First-principles data

According to PBEsol on r2SCAN+rVV10 geometries, an isolated ZnO(0001) slab of 7 cation planes built from the P6_3mc wurtzite phase (2×2 periodicity with 2 × (OH⁻ on the positive-polarization face + H⁺ on the negative-polarization face), Ca_Zn doping of 1 per 36 Å² cell in the outermost cation layer at the positive-polarization face) (remark: the same calculation in r2SCAN+rVV10 missed its lab check) has a segregation energy from the film's middle (negative if favorable) of -1.148 eV per Ca.
At the one-shot HSE06 on r2SCAN+rVV10 orbitals and geometries level, an isolated slab with 6 metal-atom layers built from bulk P21/c HfO2 in the (-111) orientation (Ca-doped in the first subsurface cation layer, 1 Ca on Hf sites and 1 oxygen vacancy per 44 Å², unpassivated) (remark: the same calculation in r2SCAN+rVV10 missed its lab check; includes a move of the O vacancy to the surface) shows a segregation energy from the film's middle (negative if favorable) of -0.915 eV per Ca.